According to HSE06 hybrid DFT, Ti6CN5 (P-6m2) has a largest single-site spin moment (m_max) of 0.663 Bohr magnetons.